DFT results

According to HSE06, Pb4O2(SO4)(OH)2 in P-1, no. 2 has a calculated electronic band gap of 3.70 eV.
According to r²SCAN, praseodymium cuprate (Pr2CuO4) in Cmce, no. 64 (remark: 4f levels left out) has a calculated electronic band gap of 0.91 eV.
According to HSE06, YBi3S6 in R-3m, no. 166 has a calculated electronic band gap of 1.80 eV.
According to HSE06, La2Ti3O7Se2 in Cmc21, no. 36 has a calculated electronic band gap of 1.92 eV.
At the DD-RSH-CAM with spin-orbit coupling level, RbBa2Sr2Ca2H5S4 in C2/m, no. 12 shows a calculated electronic band gap of 4.45 eV.
According to HSE06, ZnBeSiO4 in R3 has a calculated electronic band gap of 6.10 eV.
According to HSE06, Sr16AcBi7Sc7PaO48 in P-1, no. 2 has a calculated electronic band gap of 3.41 eV.
According to r²SCAN, potassium peroxide (K2O2) in P-62m, no. 189 has a calculated electronic band gap of 2.75 eV.
At the r²SCAN level, Mg32TeSe25S6 in P-6m2, no. 187 shows a calculated electronic band gap of 3.09 eV.
According to DD-r2SCANH with spin-orbit coupling, α-quartz-type GaAsO4 in P3121 has a calculated electronic band gap of 7.46 eV.
At the r²SCAN level, Ti4BeGe5Sb2 in Amm2, no. 38 shows a calculated electronic band gap of 0.00 eV.
According to r2SCANh, In15GeIrSi7O40 in P1 has a calculated electronic band gap of 1.87 eV.
According to HSE06, SrRuGe in P4/nmm has a calculated electronic band gap of 0.00 eV.
At the r²SCAN level, CsThHf4Zr4N10 in P-3m1, no. 164 shows a calculated electronic band gap of 0.00 eV.
According to HSE06, Ca2O(O2) in P2/c, no. 13 has a calculated electronic band gap of 4.84 eV.
At the HSE06 level, ZrSi2O6 in C2/c, no. 15 shows a calculated electronic band gap of 6.79 eV.
At the r²SCAN level, Ag2O(SO4)2 in I41md, no. 109 shows a calculated electronic band gap of 0.92 eV.
At the PBEsol level, TbFeSi in P4/nmm, no. 129 (remark: 4f levels left out) shows a calculated electronic band gap of 0.00 eV.
According to r²SCAN, Cs10P2Te3 in Cmmm has a calculated electronic band gap of 0.00 eV.
At the HSE06 level, KTa3O8 in Cmcm, no. 63 shows a calculated electronic band gap of 4.72 eV.
At the vdW-DF-cx level, Pd2ZrTe4 in P3m1, no. 156 shows a calculated electronic band gap of 0.00 eV.
At the HSE06 level, Ba2Ca3Sb3 in P63/mcm shows a calculated electronic band gap of 0.48 eV.
At the r²SCAN level, TbNi4In in F-43m, no. 216 (remark: 4f levels left out) shows a calculated electronic band gap of 0.00 eV.
At the r2SCAN+U level, Ba4La8Zn3FeO20 in P-42m shows a calculated electronic band gap of 2.21 eV.
At the HSE06 with spin-orbit coupling level, Cu2InGa5As4S4 in P-4m2, no. 115 shows a calculated electronic band gap of 1.12 eV.
According to HSEsol, Cd15Zn16AlPTe31 in P1 has a calculated electronic band gap of 1.76 eV.
According to HSE06, BaPbI in R-3m, no. 166 has a calculated electronic band gap of 0.28 eV.
At the HSE06 level, Lu3AsSe3 in I4132 shows a calculated electronic band gap of 1.06 eV.
According to r²SCAN, Ni3ZnGa2 in P-6m2, no. 187 has a calculated electronic band gap of 0.00 eV.
At the HSE06 level, Rb2RuBr6 in Fm-3m, no. 225 shows a calculated electronic band gap of 1.59 eV.
At the HSE06 level, Li2H4TeO6 in C2/m, no. 12 shows a calculated electronic band gap of 4.80 eV.
According to r2SCAN+rVV10, B4AsP3 in P3m1, no. 156 has a calculated electronic band gap of 0.96 eV.